r2SCAN+rVV10 run on (101)-oriented alpha-cristobalite SiO2 with 4.9 Q3 Si-OH surface sites per nm², gain peak (mostly the bend of CH bonded to two C and Hf) in the infrared difference spectrum (after less before, reacting groups only, field normal to the surface, 20 cm-1 line width) of the step O-H* + HfCp2Cl2 → O-Hf(C5H5)2Cl* + HCl, 1.6 nm² cell (remark: not checked against measurements; the product may have lower forms) finished: height-matched single-line IR intensity gained per simulation cell = 2.7 km/mol
r2SCAN+rVV10 run on otherwise H-terminated Si(001)-2×1, gain peak (mostly the O-H stretch of OH bonded to Ge) in the infrared difference spectrum (after less before, reacting groups only, field normal to the surface, 20 cm-1 line width) of the step H2O(g) → OH* + H* (at the two atoms of one dimer (bare Ge and bare Ge)), 2.4 nm² cell (remark: not checked against measurements; the product may have lower forms) finished: height-matched single-line IR intensity gained per simulation cell = 16 km/mol